{"compound": "Al₂NiRh", "space_group": "P4/mmm", "system": "Pt_{Rh} (next to 8 Al and 6 Ni), 16.7% Pt doping", "method": "r²SCAN+rVV10", "density of states within about 0.4 eV of the Fermi level [states/eV per atom]": 0.501}
{"compound": "Ta2MoSi2", "space_group": "P4/mbm", "system": "Al substituting for Si, 1 in 12", "method": "r²SCAN", "density of states within about 0.4 eV of the Fermi level [states/eV per atom]": 0.542}
{"compound": "Au₃Sb₂", "space_group": "R3̄m", "system": "Pb_{Sb}, substituted fraction x = 1/14", "method": "r²SCAN", "density of states within about 0.4 eV of the Fermi level [states/eV per atom]": 0.420}
{"compound": "Sc4Ru7Ge6", "space_group": "Im-3m", "system": "Ir substituting for Ru (6-fold site), 1 in 14", "method": "LDA", "density of states within about 0.4 eV of the Fermi level [states/eV per atom]": 0.702}